| formula | system | method | remark | initial-state ΔBE(O 1s) vs. the O mean in the defect-free film [eV] | initial-state O 1s core-level shift (CLS) from the same atom's binding energy in the pristine structure [eV] |
|---|---|---|---|---|---|
| amorphous InGaZnO4 of low density (5.24 g/cm³) | O atom (bonded to 1 In and 2 Ga; 3.28 Å from the defect) at an O vacancy holding one H (charge +1; as H on metal; the missing O was bonded to 1 In, 1 Ga and 1 Zn; nearest metals In at 2.1 Å, Zn at 2.4 Å, Ga at 3.3 Å, In at 3.5 Å and Zn at 3.7 Å) | r2SCAN meta-GGA | not checked against measurements; a learned potential made the glass; includes a lasting rearrangement of the glass; without the cell's charged background, about 0.2 eV higher per unit of positive charge; with the core hole its sign may differ | 1.10 | 0.26 |